Within rev-vdW-DF2, GaSb$_{3}$S$_{3}$Te$_{3}$ in Pm (-0.5% strain applied along the [010] axis) is found to have an energy difference ΔE with respect to the unstrained lattice of 0.171 meV/atom and a uniaxial stress (tension positive) of -0.375 GPa.
Within DFT-r2SCAN, Mn2CuCd in F-43m is found to have an average DOS within approximately ±0.2 eV of the Fermi level of 0.578 states/eV per atom, a mean magnitude of the group velocity on the Fermi surface of 4.786 10⁵ m/s, a spin polarisation in the vicinity of the Fermi level of 3.74 % and a maximum local spin moment of 3.908 μB.
FeCoGa in I4mm was studied in DFT-PBEsol, where its K$_{u}$ equals 1.731 MJ/m³, its local orbital moment on the most magnetic species equals 0.055 μB, its Hill-averaged Poisson ratio equals 0.339, its longitudinal wave velocity of the polycrystalline aggregate equals 5.317 km s⁻¹, its aggregate shear-wave velocity V$_{S}$ equals 2.624 km s⁻¹ and its θ$_{D}$ from the mean sound velocity equals 388.1 K.
Within SevenNet-0+D3(BJ) (machine-learned potential), Sr$_{2}$NbN$_{3}$ in C2/c ((001)-plane biaxial strain: -1%) is found to have an energy difference ΔE with respect to the unstrained lattice of 1.426 meV/atom and an average in-plane stress (tensile positive) of -1.333 GPa.
Ga$_{2}$B$_{4}$N$_{5}$P in P3m1 was studied in rVV10 (remark: doubtful), where its average DOS within approximately ±0.4 eV of the Fermi level equals 0.223 states/eV per atom.
PtNi in R-3m (spins alternating (10-11) planes) was studied in DFT-r2SCAN, where its calculated bandgap equals 0.00 eV. When Pt0.5Ni0.5 (alloy, disordered fcc, Fm-3m) is measured, the band gap is 0 eV (a metal, no gap).
MoCu in Pmma was studied in RPA@r2SCAN, where its ΔH$_{f}$ equals 0.26 eV per atom.
TaWSi$_{2}$ in R-3m was studied in DFT-r2SCAN, where its cell volume per atom equals 16.2 Å3/atom.